First-principles data

According to transition-state theory on optB88-vdW//r2SCAN+rVV10 (no better than guessing on published processes), the initial uptake of RuO4 after the inhibitor benzotriazole (100 Pa; a layer with a one-molecule gap in each cell wherever it stays) on bare Ru(0001) vs. methylated a-SiO₂ as a SiOCH model (2.8 nm⁻² Si-CH₃, 1.4 nm⁻² OH) (precursor partial pressure 10 Pa) (remark: r2SCAN+rVV10 missed its lab check on sticking probabilities; first steps on ideal surfaces, not a film's selectivity; one patch of a glass that a learned potential made; the slab may have a lower form; this approach missed its lab check on selectivity; uptake on Ru(0001) may be too high; uptake on SiOCH may be too low) has a log10 of the uptake rate on Ru(0001) over that on SiOCH (150 °C) of 12.0, a log10 of the uptake rate on Ru(0001) over that on SiOCH (250 °C) of 10.5 and a log10 of the uptake rate on Ru(0001) over that on SiOCH (350 °C) of 9.5.